DFT results

polar orthorhombic (Pca21) HfO2 with Gd on 6.25% of the cation sites and compensating vacancies on 1.56% of the O sites, (111) film at +3% biaxial strain, one quasi-random Hf30Gd2O63 cell
functional: r2SCAN+rVV10
mean Gd bond length: 2.318 Å